Compound	Symmetry	Theory	Result	measured
Nb₂TeSeBr₆	P2, No. 3	HSE06	computed min. direct gap 1.74 eV	-
W₄GeSi	I422, No. 97	r²SCAN	magnetic moment 0.00 μ_B/atom	-
Na₂ThS₃	P6₃/mmc, No. 194	r2SCAN+rVV10	volume 23.9 Å³/atom	-
Na2NiRhO6	C2/c	r2SCAN+U	magnetic moment 0.00 μ_B/atom	-
CuBe₄Al	P6₃mc, No. 186	r²SCAN	volume 9.5 Å³/atom	-
TiCrH₄	P4/mmm, No. 123	HSE06	computed VBM–CBM gap 0.00 eV	-
iron dioxide	P2/c, No. 13	r²SCAN	ΔH_f -1.38 eV atom⁻¹	-
Si(BO₃)Cl	R-3, No. 148	optB86b-vdW	computed min. direct gap 6.02 eV	-
Rb₂BaPt₂Te₄	Immm, No. 71	r2SCAN+rVV10	ΔH_f -0.96 eV atom⁻¹	-
Sc₃Ni₂Si₃	Cmcm, No. 63	PBE	ΔH_f -0.88 eV atom⁻¹	-
KYTi₂O₆	Pmc2₁, No. 26	r2SCAN+U	magnetic moment 0.00 μ_B/atom	-
lithium tetrafluoroborate	I4₁/amd, No. 141	r²SCAN	ΔH_f -3.14 eV atom⁻¹	LiBF4 (P3121): formation enthalpy = -1838.4 kJ/mol (298 K)
CaCu₄Mn₃O₁₂	Im-3, No. 204	r²SCAN	ΔH_f -1.38 eV atom⁻¹	-
RbAlO2	Cmce	r²SCAN	ΔH_f -2.75 eV atom⁻¹	-
CaY2Be3Si3	P-62m	r²SCAN	volume 18.0 Å³/atom	-
TiNiCu	I4mm, No. 107	r²SCAN	magnetic moment 0.00 μ_B/atom	-
K4V5O14	C2	r2SCAN+rVV10	volume 16.2 Å³/atom	-
MgNiCrO₄	Imma, No. 74	r²SCAN	magnetic moment 0.57 μ_B/atom	-
lithium chromate(V)	Pmn2₁, No. 31	r²SCAN	maximum local magnetic moment 0.77 μ_B; magnetisation μ_0M 0.14 T	-
Pb2PaO4I	P4/mmm	r2SCAN+rVV10	mass per unit volume 9.30 g/cc; cohesive energy per atom 5.64 eV atom⁻¹	-
Mn7Ga	Im-3m	r²SCAN	volume 14.8 Å³/atom	-
copper iron sulfide	P-1, No. 2	r²SCAN	magnetic moment 0.00 μ_B/atom	-
Li₇Fe₂O₉	P1, No. 1	r2SCAN+U	ΔH_f -1.71 eV atom⁻¹	-
RbLuMgF₆	F-43m, No. 216	DD-r2SCANH with spin-orbit coupling	computed VBM–CBM gap 13.17 eV	-
Ba₂SrIrO₆	R-3, No. 148	r²SCAN	magnetic moment 0.00 μ_B/atom	-
Ba₂OTe	I4/mcm, No. 140	HSE06	computed VBM–CBM gap 0.98 eV	Ba2OTe (P4/nmm): optical gap = 3.0 eV (approximate value)
RbIn₅S₈	C2/m, No. 12	r2SCAN, on the structure from r2SCANh, of the electrons alone, at long wavelengths	n (r²SCAN) 2.479; Δn (r2SCAN) 0.097	-
K₄CdBr₆	Im-3m, No. 229	r2SCAN+rVV10	ΔH_f -1.68 eV atom⁻¹	-
cobalt trifluoride	R-3c, No. 167	r²SCAN	ΔH_f -2.16 eV atom⁻¹	formation enthalpy = -187 kcal/mol (single crystal, 298 K)
CoMnF6	P4/mmm	r2SCAN+U	magnetic moment 0.92 μ_B/atom	-
MnFe2O2F4	P42/mnm	r2SCAN+U	magnetic moment 0.00 μ_B/atom	-
Sr₅CaSn₃	Imm2, No. 44	HSE06	computed VBM–CBM gap 0.92 eV	-